DFT results

At the r²SCAN+rVV10 level, a Sn(100) (I4₁/amd)/Mo₂N(001) (I4₁/amd) stack, coincidence cell 3 shows an ideal work of separation (W_sep) of 1.97 J m⁻², a minimum distance across the interface d_min of 2.74 angstrom and a V_CPD of 0.385 eV.

According to r²SCAN+rVV10, Fm-3m CoSi2(111) on Pm-3m YPt3(111) has an ideal work of separation (W_sep) of 3.50 J m⁻², a minimum distance across the interface d_min of 2.33 angstrom and a V_CPD of 0.811 eV.

At the r²SCAN+rVV10 level, a TaO₂(110) (P4₂/mnm)/GeO₂(100) (P4₂/mnm) stack (remark: this method failed a lab check: work of separation) shows an ideal work of separation (W_sep) of 1.55 J m⁻².

According to r²SCAN+rVV10, a Rh(110) (Fm3̄m)/DyNiSb(110) (F4̄3m) stack (remark: this method failed a lab check: work of separation) has an ideal work of separation (W_sep) of 3.65 J m⁻².

At the r²SCAN+rVV10 level, a SnO(001) (P4/nmm)/GeTe(100) (Fm3̄m) stack shows an ideal work of separation (W_sep) of 0.301 J m⁻², a minimum distance across the interface d_min of 3.66 angstrom and a dipole-induced potential shift at the interface of -0.116 eV.

At the r²SCAN+rVV10 level, a GaN(0001)A (P6₃mc)/HfO₂(111) (Fm3̄m) stack, coincidence cell 2 shows an ideal work of separation (W_sep) of 2.56 J m⁻², a minimum distance across the interface d_min of 1.78 angstrom and a dipole-induced potential shift at the interface of 1.10 eV.

At the r²SCAN+rVV10 level, P4/mmm TiAlN2(001) [rock salt (100)] on R3m InGaZnO4(11-20) (remark: this method failed a lab check: work of separation) shows an ideal work of separation (W_sep) of 2.19 J m⁻².

At the r²SCAN+rVV10 level, a Ni₃Sn₄(100) (C2/m)/Fe₃Si(100) (Fm3̄m) stack, coincidence cell 3 shows an ideal work of separation (W_sep) of 2.91 J m⁻², a minimum distance across the interface d_min of 2.39 angstrom and a V_CPD of 0.137 eV.

According to r²SCAN+rVV10, a Pd₂B(110) (Pnnm)/ZnAl₂S₄(111) (Fd3̄m) stack (remark: this method failed a lab check: work of separation) has an ideal work of separation (W_sep) of 1.68 J m⁻².

At the r²SCAN+rVV10 level, P-3m1 MgI2(0001) on Cmcm KCuO2(110) shows an ideal work of separation (W_sep) of 0.172 J m⁻², a minimum distance across the interface d_min of 3.36 angstrom and a dipole-induced potential shift at the interface of 0.360 eV.

According to r²SCAN+rVV10, bilayer SnBi2S4 (remark: this method failed a lab check: work of separation) has a work of adhesion (W_ad) of 0.281 J m⁻².

At the r²SCAN+rVV10 level, a La₂O₂Se(0001) (P3̄m1)/MgO(100) (Fm3̄m) stack shows an ideal work of separation (W_sep) of 0.651 J m⁻², a minimum distance across the interface d_min of 2.17 angstrom and a dipole-induced potential shift at the interface of -0.0463 eV.